crystal & system & theory & remark & out-of-plane strain in the film's middle (relative to the bulk at the same in-plane lattice) [%] & mean out-of-plane polar cation-anion offset in the bulk [Å] \\
\hline
shorted metal-insulator-metal capacitor with NiAl(110) electrodes and a wurtzite ZnO(0001) dielectric & 8 cation layers, CsCl-type NiAl pseudomorphic to the film, single ferroelectric domain, abrupt junctions & r2SCAN+rVV10 & not checked against measurements & 0.3 & 0.63 \\